DFT results

Within DD-r2SCAN + one-dimensional multiphonon theory with HSE06 coupling, Ru on Hf's site in monoclinic HfO2 (P21/c) (net spin 2 μB at charge +2 and 3 μB at charge +1) (remark: a lower electronic state was found; the host also self-traps holes; from an extrapolated curve; such values missed their lab check badly, and real capture can be far faster) is found to have a direct multiphonon-emission cross section for valence-band hole capture at 300 K, q = +1 of 3e-19 cm².
The tungsten interstitial in wurtzite GaN (P63mc, #186) (net magnetization 1 μB (q = +3), 2 μB (q = +2), metastable geometry for q = +3) was studied in HSE06 + one-dimensional multiphonon theory (remark: the carrier changes its orbital on the way; other routes probably dominate; depends on where the coupling is taken; such values missed their lab check badly, and real capture can be far faster), where its σn (direct multiphonon, 300 K, q = +3) equals 1.3e-21 cm², its σn (direct multiphonon, 150 K, q = +3) equals 2.4e-22 cm², its σn (direct multiphonon, 450 K, q = +3) equals 7.7e-21 cm², its nonradiative electron capture coefficient at 300 K, direct multiphonon emission, for a center initially in charge state +3 equals 3.5e-14 cm³/s and its local Arrhenius activation energy of the electron-capture cross-section σn at about 300 K, trap charge +3 before capture equals 0.10 eV.
Interstitial C in 4H-SiC (P63mc) (net spin 2 μB at charge 0 and 1 μB at charge -1, in a metastable form at charge -1) was studied in DD-r2SCAN + one-dimensional multiphonon theory with HSE06 coupling (remark: the spin is unsure; such values missed their lab check badly, and real capture can be far faster), where its σn (direct multiphonon, 300 K, q = 0) equals 1.7e-15 cm².
Within DD-r2SCAN + one-dimensional multiphonon theory with HSE06 coupling, Ag on Ga's site in β-Ga2O3 (C2/m) (on the Ga site with 6 O neighbours at a mean 2.00 Å, net spin 1 μB at charge +1 and 2 μB at charge 0) (remark: the host also self-traps holes; from an extrapolated curve; such values missed their lab check badly, and real capture can be far faster) is found to have a direct multiphonon-emission cross section for valence-band hole capture at 300 K, q = 0 of 9.2e-16 cm².
Within HISS + one-dimensional multiphonon theory with HSE06 coupling, the gold interstitial in low quartz (SiO2) (net magnetization 1 μB (q = 0), 0 μB (q = -1), metastable geometry for q = -1) (remark: one charge is never the lowest (negative U); such values missed their lab check badly, and real capture can be far faster) is found to have a σn (direct multiphonon, 300 K, q = 0) of 3.5e-18 cm².
An iron-for-silicon substitution in β-Si3N4 (spin magnetic moments of 4 and 5 μB in charge states 0 and -1, respectively) was studied in HISS + one-dimensional multiphonon theory with HSE06 coupling (remark: the spin is unsure; may be a broken-symmetry spin state; from an extrapolated curve; near or past the s-wave limit, so it only shows fast capture; such values missed their lab check badly, and real capture can be far faster), where its direct multiphonon-emission cross section for valence-band hole capture at 300 K, q = -1 equals 7.1e-14 cm².
A substitutional nickel dopant in diamond cubic Si (spin magnetic moments of 1 and 0 μB in charge states +1 and 0, respectively) was studied in r2SCAN + one-dimensional multiphonon theory with HSE06 coupling (remark: the spin is unsure; near or past the s-wave limit, so it only shows fast capture; such values missed their lab check badly, and real capture can be far faster), where its direct multiphonon-emission cross section for valence-band hole capture at 300 K, q = 0 equals 7.3e-14 cm².
An aluminum-for-gallium substitution next to an oxygen-site vacancy in InGaZnO4 (P2/m, #10) (cations ordered, O site, first shell of 2 Ga + 2 Zn with mean distance 1.99 Å, m_tot = 1 μB at q = +1 and 0 μB at q = 0, metastable (not lowest-energy) state at q = +1) was studied in DD-r2SCAN + one-dimensional multiphonon theory with HSE06 coupling (remark: one charge is never the lowest (negative U); the pair isn't bound at some charges; other routes probably dominate; such values missed their lab check badly, and real capture can be far faster), where its direct multiphonon-emission cross section for valence-band hole capture at 300 K, q = 0 equals 3.9e-22 cm².